First-principles data

| Crystal | System | Theory | Remark | Result |
|---|---|---|---|---|
| m-HfO2 | La–vacancy complex (LaHf–VO), O site (3 × Hf, 2.04–2.14 Å), q = +1 | DFT (r2SCAN) | - | Bader charge of one Hf atom 3.0 Å from the defect center 2.60 e; average Bader charge of 3 O atoms 3.2 Å from the defect center -1.35 e; Bader charge of one O atom 3.9 Å from the defect center -1.36 e; Bader charge of one Hf atom 3.9 Å from the defect center 2.65 e; Bader charge of one O atom 4.5 Å from the defect center -1.33 e; Bader charge of one O atom 4.7 Å from the defect center -1.35 e |
| O-deficient Al-doped monoclinic HfO2 (P21/c), 6.25% of cations replaced by Al, 1.56% of O sites vacant to balance the dopant and 3.12% more vacant and uncompensated | stress-free, Hf30Al2O61 SQS supercell, one configuration | hybrid DFT (HSE06) | not checked against measurements | ε_r^S (static, mean) 16.7; ⟨ε_∞⟩ 4.44; lowest eigenvalue of the clamped static dielectric tensor 14.3; middle eigenvalue of the static dielectric tensor at fixed strain 17.0; highest principal component of the static clamped-strain permittivity 18.7 |
| star-C4 adsorbed on Al-terminated Al3Ta(110) | star-C4: three bare carbon atoms around a fourth | RPBE//rev-vdW-DF2 | the same calculation in rev-vdW-DF2 missed its lab check | formation energy (reference species: CH4(g), H2(g)) 8.69 eV |
| amorphous In-Ga-Zn-O (In:Ga:Zn = 3:1:2) | In atom (bonded to 5 O at 2.08 to 2.22 Å), pristine structure from quench run 7 | HSE06 on r2SCAN geometries | such values missed their lab check, which had only other elements; a learned potential made the glass | ¹¹⁵In quadrupolar coupling constant C_Q 125 MHz |
| amorphous Ga-Zn-O with Ga:Zn = 1:2 | Zn atom (bonded to 4 O; 3.47 Å from the defect) at interstitial H (charge +1; as a hydroxyl; nearest metals Zn at 2.5 Å, Zn at 2.5 Å, Zn at 2.7 Å, Zn at 2.9 Å and Zn at 3.2 Å) | DFT (r2SCAN) | such values missed their lab check; a learned potential made the glass; includes a lasting rearrangement of the glass; the sign means little, as η is near 1 | ⁶⁷Zn quadrupolar coupling constant C_Q -15.1 MHz; asymmetry parameter η of the electric field gradient tensor 0.91 |
| Al(N(CH3)2)(CH3) adsorbed on Mo(110) | - | r2SCAN+rVV10//rev-vdW-DF2 | the same calculation in rev-vdW-DF2 missed its lab check | formation energy taking Al(s), CH4(g), NH3(g) and H2(g) as the reference states 0.25 eV |
| gas-phase dissociative ionization e⁻ + AlMe2(O2CH) → AlMe(O2CH)⁺ + CH3 + 2 e⁻ | - | B2GP-PLYP-D3(BJ)//ωB97X-D3(BJ) | not checked against measurements | thermochemical onset at 0 K 9.91 eV |
| thermal PtSi ALD on PtSi(011) (Si termination, b < a < c) with PtF6 as the precursor and SiCl4 followed by H2 as co-reactants | doses: 10 Pa for 2 s then 100 Pa for 10 s then 100 Pa for 10 s, with 5 s purges | a mean-field microkinetic model on rev-vdW-DF2 (worse than guessing on published processes) | this model missed its lab check; saturation is unsure, as dense layers rebuild the surface; by-products leave only because the model's crowding weakens their binding; self-limited growth, off the film's composition | net growth per cycle of platinum at a deposition temperature of 400 °C 0.66 atoms/nm²; net growth per cycle of silicon at a deposition temperature of 400 °C 0.00 atoms/nm² |